Calculated properties

Compound; System; Functional; Remark; Result
thermal ALD of CuAl on Al/Cu-terminated η2-CuAl(001) (axes b < c < a) from [CuCl]3, then AlH3(N(CH3)3); doses: 10 Pa for 2 s then 100 Pa for 10 s, with 5 s purges; a mean-field microkinetic model on rev-vdW-DF2 (worse than guessing on published processes); "this model missed its lab check; growth may be false or begin too cold, as the functionals may put it too far downhill; growth from the precursor alone may be false; saturation is unsure, as dense layers rebuild the surface; by-products leave only because the model's crowding weakens their binding; unlimited, CVD-like growth from an endless supply of gas, off the film's composition; the amount may depend on the film's assumed reach; the co-reactant alone keeps depositing its own metal"; "net growth per cycle (GPC) of Al at 100 °C 450 atoms/nm²; net growth per cycle (GPC) of Cu at 100 °C 73 atoms/nm²; net growth per cycle (GPC) of Al at 200 °C 150000 atoms/nm²; net growth per cycle (GPC) of Cu at 200 °C 79 atoms/nm²; net growth per cycle (GPC) of Al at 300 °C 9.8e+06 atoms/nm²; net growth per cycle (GPC) of Cu at 300 °C 80 atoms/nm²"
Ni(Me-AMD)2/Al(CH₃)₃ thermal ALD process for NiAl on Al-terminated NiAl(100); doses: 10 Pa for 2 s then 100 Pa for 10 s, with 5 s purges, Me-amd: N,N'-dimethylacetamidinate; a mean-field microkinetic model on r²SCAN+rVV10//rev-vdW-DF2 (worse than guessing on published processes); "this model missed its lab check; growth from the precursor alone may be false; the precursor already loosens a ligand as it lands; the model has no sink for the precursor's carbon, so any that stays limits growth; the cycles deposit an excess of the co-reactant's metal, with solid C favoured; the co-reactant alone keeps depositing its own metal"; "net growth per cycle (GPC) of Al at 400 °C 50 atoms/nm²; net growth per cycle (GPC) of Ni at 400 °C 0.00 atoms/nm²"